First-principles data

Y$_2$Pt$_4$Al$_3$ [Cmce]; r²SCAN; calculated band gap with SOC 0.00 eV
Hf$_3$TaMn$_3$Fe$_5$ [P3m1]; r²SCAN; DOS(E$_F$) 0.50 per eV per atom
Ir$_3$Zn$_8$ [C2/m]; r²SCAN; interband ε$_2$ averaged over 800–2500 nm 25
Mg3Pd3AgZn2 [P-62m]; r²SCAN; Im ε$_{inter}$ at ħω = 0.5 eV 54; Im ε$_{inter}$ at ħω = 0.75 eV 65; Im ε$_{inter}$ at ħω = 1 eV 35; Im ε$_{inter}$ at ħω = 1.25 eV 18; Im ε$_{inter}$ at ħω = 1.5 eV 14; Im ε$_{inter}$ at ħω = 2 eV 15
Ti$_4$Sb$_2$P [Pbam]; r²SCAN; Im ε$_{inter}$ at ħω = 3 eV 12; Im ε$_{inter}$ at ħω = 5 eV 10
Rh$_6$Ir$_2$Zn [C2/m]; r²SCAN; unscreened free-electron (Drude) plasma energy 3.92 eV; lowest bare plasma energy over all polarisations 3.72 eV; −Re(ε)/Im(ε) at a wavelength of 633 nm 0.88; solar absorptance at zero transmittance 21 %; luminous transmittance of a 10 nm thick film 11 %; width of the hyperbolic frequency range 0.00 eV
Eu$_2$NH [R$\bar{3}$m]; r²SCAN; V/N 17.3 Å³/atom
La2ZnPdO6 [R-3]; r²SCAN; formation enthalpy -2.41 eV per atom
Pd$_4$AgSn [C2/m]; r²SCAN; reflectance at 450 nm 50 %; reflectance at 550 nm 56 %; reflectance at 633 nm 62 %; reflectance at 650 nm 63 %
Ni$_5$Pd$_2$Pt$_5$ [C2/m]; r²SCAN; worst-axis resistivity scaling figure of merit ρ$_0$ × λ 9.89 ×10⁻¹⁶ Ω m²; transport spin polarization 31 %
LaMgGa$_3$ [I$\bar{4}$m2]; r²SCAN; bulk modulus B$_0$ 67 GPa
Zn2NiTeO6 [C2/c]; r²SCAN+U; Zn 3d electron count per atom (filled states) 9.9; barycentre of the filled part of the Zn 3d band referenced to the valence band edge E$_v$ -5.03 eV; Ni 3d electron count per atom (filled states) 8.2; barycentre of the filled part of the Ni 3d band referenced to the valence band edge E$_v$ -2.56 eV; Te 5s electron count per atom (filled states) 0.7; barycentre of the filled part of the Te 5s band referenced to the valence band edge E$_v$ -10.39 eV
Rb$_2$K$_2$ZnP$_2$ [R$\bar{3}$m]; r²SCAN+rVV10 shifted to the HSE06 gap; static refractive index n(0) 2.20; ion-clamped dielectric constant 4.82; refractive index n (λ = 589 nm) 2.55; optical anisotropy Δn in the long-wavelength limit 0.442; birefringence Δn at 589 nm 0.719; threshold energy for direct absorption of 1 per micrometer 2.40 eV
Y5Sc3Sb8 [R-3m]; HSE; calculated energy band gap 0.00 eV
RaSr$_3$Ti$_4$O$_{12}$ [P4/mmm]; r²SCAN; V/N 12.3 Å³/atom
Ba$_3$SbO$_6$ [P2$_1$/c]; r²SCAN; single-crystal elastic constant C11 133 GPa; single-crystal elastic constant C12 89.5 GPa; single-crystal elastic constant C13 67.2 GPa; single-crystal elastic constant C22 127 GPa; single-crystal elastic constant C23 55.9 GPa; single-crystal elastic constant C33 145 GPa
Nb$_2$MoIn [P4/mmm]; r²SCAN; DOS(E$_F$) 0.68 per eV per atom
V [Fddd]; r²SCAN; zz component of the V electric-field-gradient tensor in its principal axis system 3.13 ×10²¹ V/m²; EFG asymmetry (V) 0.70; magnitude of e²qQ/h at the V site 3.94 MHz; highest nuclear quadrupole resonance frequency of vanadium 0.799 MHz
SrPd$_4$Ge$_{12}$ [Im$\bar{3}$]; r²SCAN; calculated energy band gap 0.00 eV
Sr$_5$ZrTi$_4$O$_{15}$ [R$\bar{3}$m]; r²SCAN; V/N 12.4 Å³/atom
SrMg$_6$Cu$_2$ [P4/mmm]; r²SCAN; worst-axis resistivity scaling figure of merit ρ$_0$ × λ 15.3 ×10⁻¹⁶ Ω m²
KHgPuSe$_3$ [Cmcm]; r²SCAN+rVV10; magnetisation μ$_{0M}$ 0.34 T
LuMn$_2$O$_5$ [Pbam]; r²SCAN+U shifted to the HSE06 gap; RI at 589 nm (along a) 2.27; refractive index n along [010] at λ = 589 nm 2.41; refractive index along the c axis at 589 nm 2.46
NiPt9Al2 [P4/mmm]; r²SCAN; calculated energy band gap 0.00 eV